{"formula": "reaction Al(Me-amd)Cl2* → AlCl2* + Me-amd* on Al/Cu-terminated θ-CuAl2(101)", "case": "Me-amd: N,N'-dimethylacetamidinate", "xc": "rev-vdW-DF2", "remark": "this method missed its lab check; the top lies below the separated reactants or products", "activation barrier from the adsorbed reactant [eV]": 0.27, "energy of the transition state relative to the gas-phase reactant [eV]": -1.25}
{"formula": "zinc-blende CdTe", "sg": "F4̄3m, #216", "case": "chlorine at the tellurium position next to phosphorus at the tellurium position, charge 0, Cs symmetry, local vibrational mode: the highest of 4, mainly a stretch of Cd-P", "xc": "r2SCAN", "harmonic wavenumber [cm-1]": 327, "harmonic wavenumber (64-site cell, one k-point) [cm-1]": 328}
{"formula": "clean Si(111)-2×2 with adatoms", "case": "reaction Si4H10(g) → Si2H5* + Si2H5* (dissociative adsorption; Si2H5 goes to the Si rest atom and Si2H5 to the Si adatom) at an adatom and the nearest rest atom (bare Si and bare Si), 1.54 nm² cell", "xc": "HSE06-D3(BJ)//r2SCAN+rVV10", "remark": "not checked against measurements", "adsorption energy before reaction (negative if bound) [eV]": -0.83, "reaction energy (from the separated reactants to the product) [eV]": -2.80}
{"formula": "amorphous InGaZnO_x (In/Ga/Zn molar ratio 10/1/1)", "case": "Ga atom (bonded to 4 O; 3.89 Å from the defect) at an O vacancy (charge +2; the missing O was bonded to 4 In; nearest metals In at 2.1 Å, In at 2.4 Å, In at 2.4 Å, In at 2.7 Å and In at 3.6 Å)", "xc": "r2SCAN", "remark": "not checked against measurements; a learned potential made the glass; without the cell's charged background, about 0.2 eV higher per unit of positive charge; with the core hole its sign may differ", "initial-state Ga 1s binding-energy shift (relative to its element's mean in the defect-free film) [eV]": 0.14, "initial-state Ga 1s binding-energy shift (relative to the same atom without the defect) [eV]": 0.26}
{"formula": "β-phase ZrF₄(100)", "case": "ligand transfer F* + SiHCl(CH3)2 → H* + SiFCl(CH3)2, which hands H to a top Zr atom (originally bonded to 6 F), lateral cell area of 1.54 nm²", "xc": "transition-state theory on r2SCAN+rVV10", "remark": "this method missed its lab check on barriers; a lower path may exist; the products lie above the transition state", "log10 of the rate of crossing the barrier in s⁻¹ (from the gas at 1 Torr, per free site, 150 °C)": -3.9, "log10 of the rate of crossing the barrier in s⁻¹ (from the gas at 1 Torr, per free site, 250 °C)": -3.2, "log10 of the rate of crossing the barrier in s⁻¹ (from the gas at 1 Torr, per free site, 350 °C)": -2.8, "log10 of the rate constant of crossing the barrier in s⁻¹ (from the adsorbed state, 150 °C)": 0.9, "log10 of the rate constant of crossing the barrier in s⁻¹ (from the adsorbed state, 250 °C)": 3.0, "log10 of the rate constant of crossing the barrier in s⁻¹ (from the adsorbed state, 350 °C)": 4.4}
{"formula": "Ti5Si3", "sg": "P63/mcm", "case": "interstitial B, most stable site, B next to 6 Ti, B taken from α-rhombohedral B", "xc": "RPBE on rescaled r2SCAN geometries", "remark": "not checked against measurements", "solution energy (without zero-point energy) [eV]": -1.00}
{"formula": "Hf", "sg": "P6₃/mmc, #194", "case": "Se replacing Hf at the I2 fault, (0001) plane,", "xc": "PBEsol on r2SCAN geometries", "remark": "not checked against measurements; a lower structure may be missing", "segregation energy (on the site nearest the fault plane, negative if bound) [eV]": -0.530}
{"formula": "SH- and H-passivated Ge(100)-2×1 (one of each per dimer, SH lining one side of the row and H the other)", "case": "surface S atom (bonded to Ge, and to In of the adsorbate; accepting an H bond from S; 0.1 Å below the adsorbate-free surface's top heavy atom) beside the adsorbed product of the step S-H* + InMe3 → S-InMe2* + CH4, adsorbed at an areal density of 0.78/nm²", "xc": "HSE06 ΔSCF on r2SCAN+rVV10 geometries", "remark": "its lab check passed, but had no case like this; the product may have lower forms", "core-level S 2p3/2 binding energy (from the vacuum level of the adsorbate-free surface, calibrated to one measured line) [eV]": 165.92}
{"formula": "aqueous-phase TS2 for H₃O⁺ acid hydrolysis of the Si-Ge bond in the SiGe model cluster Si(OH)₃-GeH₃", "case": "3 further explicit waters, etchant at 1 mol/L, associative path; at this point: Si-Ge breaks and H transfer", "xc": "ωB97M-V/SMD//B3LYP-D4", "Si-Ge Wiberg bond order (bond to the leaving group)": 0.30, "intrinsic atomic orbital charge on the central Si [e]": 1.85, "intrinsic atomic orbital charge on the leaving Ge [e]": -0.32}
{"formula": "AlN(0001) slab with three F adatoms per four first-layer Al atoms", "case": "surface Al atom (bonded to 3 N and F; 1.8 Å below the adsorbate-free surface's top heavy atom; one of 2 alike) beside intact adsorbed MeOH, adsorbed at an areal density of 1.00/nm²", "xc": "r2SCAN+rVV10", "remark": "the slab has an unscreened polarization field; a bond of the surface opens", "shortest bond length Al-N [Å]": 1.86, "longest bond length Al-N [Å]": 1.93, "bond length Al-F [Å]": 1.96}
{"formula": "Li-Nb codoped zincblende GaN with 16.7% and 16.7% of the cations replaced, respectively", "case": "relaxed lattice parameters and positions (zero stress), one Ga₃₂Li₈Nb₈N₄₈ SQS, no configurational averaging", "xc": "PBEsol", "remark": "not checked against measurements", "energy relative to the wurtzite phase [meV per formula unit]": -18.8}
{"formula": "Co", "sg": "Fm3̄m, #225", "case": "Ru_Co-O_i pair, 108-site supercell, 3.97 Å separation, 1 shared host neighbour, O coordinated by 6 Co, parallel moments", "xc": "r2SCAN", "magnetic moment of Ru [μB]": 1.25, "magnetic moment of O [μB]": 0.18}